First-principles data

GeBiSbTe4, 2D form by r2SCAN meta-GGA (remark: doubtful) -> ionization potential 5.22 eV
Mo$_{3}$SSe$_{5}$, 2D form by DFT (PBEsol) (remark: doubtful) -> ionization potential 5.34 eV
Ge$_{2}$NBr, 2D form by DFT (PBE) (remark: doubtful: the result may owe much to the strain of another method's geometry) -> ionization potential 5.05 eV
Al$_{4}$N$_{3}$Cl$_{3}$, 2D form by DFT (PBE) (remark: doubtful) -> ionization potential 6.53 eV